1. hexagonal thulium manganite [#185]: r2SCAN+U formation energy per atom -3.12 eV/atom
2. Mg3MnO2(BO3)2 [#12]: r2SCAN+U pressure coefficient of the band gap dE_g/dP 24.2 meV/GPa, calculated V(dE_g/dV) -3.73 eV, calculated volume deformation potential of the minimum direct band gap -2.86 eV, fractional change in magnetic moment per fractional change in volume 0.66, hydrostatic bulk modulus 154 GPa
3. Ca4MgN [#63]: r2SCAN+rVV10 fractional change in magnetic moment per fractional change in volume -0.48, hydrostatic bulk modulus 31.4 GPa
4. LaPdSi2 [#63]: r2SCAN meta-GGA ε″ (interband, 3 eV) 11, ε″ (interband, 5 eV) 7.5
5. Fr2ScF5 [P4/mmm]: r2SCAN meta-GGA ab-plane effective electron mass 0.50 m0, electron effective mass along c 0.70 m0
6. Sr2GeO4 (strontium orthogermanate) [#139]: r2SCAN meta-GGA ab-plane effective electron mass 0.39 m0, electron effective mass along c 0.51 m0
7. K2NaGaAs2 [Ibam]: HSE06 hybrid DFT calculated Eg 1.70 eV
8. SrCa4Rh [#71]: r2SCAN meta-GGA ε″ (interband, 0.5 eV) 73, ε″ (interband, 0.75 eV) 35, ε″ (interband, 1 eV) 19, ε″ (interband, 1.25 eV) 12, ε″ (interband, 1.5 eV) 9.4, ε″ (interband, 2 eV) 5.3